Task: estimate the DD-PBE0 on HSE06 geometries result for Sc on Si's site in alpha-quartz SiO2 in P3221 (charge +1, spin 1, about C1 symmetry, nucleus: Sc with 5 O at 1.85 to 2.32 Å, part of the defect, 3.27 Å from the atom with the most spin) (remark: a lower, rearranged state exists).
Answer: net spin on the atom (in its Voronoi cell) -0.009 electrons

Q: What does RPBE//rev-vdW-DF2 give for Ru(CH3CH)Cp(CO)2 adsorbed on Ru(0001) (remark: the same calculation in rev-vdW-DF2 missed its lab check; some starts fell apart, so it may be short-lived)?
A: The formation energy (against Ru(s), CH4(g), H2O(g) and H2(g)) is 11.87 eV.